HSE06 ΔSCF on r2SCAN+rVV10 geometries predicts that a C atom (in CH2O; bonded to 2 H and O, and to O of the surface) of reacted HCHO (turned into CH3O2 (with OH from the slab, on Si)) on (101) surface of α-cristobalite SiO2 with a single-silanol density of 4.9 nm⁻² (at a coverage of 0.61/nm²) (remark: its lab check passed, but had no case like this; other products may be lower) has a core-level C 1s binding energy (from the vacuum level of the adsorbate-free surface, calibrated to one measured line) of 294.05 eV.
RPBE ΔSCF on r2SCAN+rVV10 geometries gives a C atom (in C5H5; bonded to H and 2 C, and to Ir of the surface; C-C 1.49 Å, C-surface Ir 2.11 Å) of the adsorbed product of the step RuCp2 → Ru(C5H5)* + C5H5* on bare (111)-oriented iridium surface (at a coverage of 0.98/nm²) (remark: its lab check passed, but had no case like this; the product may have lower forms) a core-level C 1s binding energy (from the Fermi level, calibrated to one measured line) of 283.98 eV.